First-principles data

## film of Fm3̄m Al(110) on P2/c YTaO₄(010), coincidence cell 2
r²SCAN+rVV10 results
minimum interfacial distance: 1.85 Å
interfacial dipole shift: 0.921 eV

## film of Pnma BaSi₂O₅(100) on Fd3̄m Si(111)
r²SCAN+rVV10 results
minimum interfacial distance: 3.39 Å

## film of P3̄m1 TiSe₂(0001) on Fm3̄m RbCl(100)
r²SCAN+rVV10 results
minimum interfacial distance: 3.49 Å
interfacial dipole shift: 0.211 eV

## film of Fd3̄m LaNi₂(100) on P6₃mc CdSe(112̄0)
r²SCAN+rVV10 results
minimum interfacial distance: 2.37 Å
interfacial dipole shift: -1.79 eV

## Pm-3m LaMg(100) on I4/mmm Sr3Ti2O7(001)
r²SCAN+rVV10 results
minimum interfacial distance: 2.29 Å
interfacial dipole shift: 1.24 eV

## film of P6₃/mmc Tc(0001) on P6₃mc InN(0001)A
r²SCAN+rVV10 results
minimum interfacial distance: 1.97 Å
interfacial dipole shift: -0.117 eV

## film of R3̄c NaNO₃(101̄4) on P3₂21 SiO₂(101̄0), coincidence cell 2
r²SCAN+rVV10 results
minimum interfacial distance: 1.72 Å

## film of Im3̄m Ir₃Ge₇(110) on F4̄3m CdS(110)
r²SCAN+rVV10 results
minimum interfacial distance: 2.39 Å
interfacial dipole shift: 0.0924 eV

## Cmmm Ta5B6(010) on P4/mmm Ba2Nb5O9(001), fit 2
r²SCAN+rVV10 results
minimum interfacial distance: 2.18 Å

## Fm-3m NiSi2(111) on I41/amd TbPO4(110)
r²SCAN+rVV10 results
minimum interfacial distance: 1.78 Å
interfacial dipole shift: 0.584 eV

## film of Fm3̄m Co₂FeAl(110) on F4̄3m CdS(110)
r²SCAN+rVV10 results
minimum interfacial distance: 2.21 Å
interfacial dipole shift: 0.358 eV

## film of I4₁md TaP(001) on P2₁/c ZrO₂(111̄)
r²SCAN+rVV10 results
minimum interfacial distance: 2.09 Å
interfacial dipole shift: 0.894 eV